* an O vacancy with 2 N in place of 2 O beside it near the interface of amorphous SiO2 on amorphous InGaZnO4, 0.8 Å into the amorphous InGaZnO4 from interface 1: r2SCAN (remark: one site in one model; shallow levels aren't counted; includes a wider rearrangement of the stack) equilibrium charge state for EF = E_VBM of a-InGaZnO4 4 e, stable charge state with the Fermi level at the conduction band minimum of a-InGaZnO4 0.00 e